Crystal & Space group & Functional & Theoretical density [g/cm^3] & Mean nearest-neighbour (NN) spacing [Å] & Lattice constant a [Å] & Lattice parameter c [Å] & ⟨d⟩ from the S site to its 6 NNs [Å] \\
\hline
Y2SiS & I41/amd & r2SCAN & 4.243 & 2.852 & 5.705 & 11.45 & 2.855 \\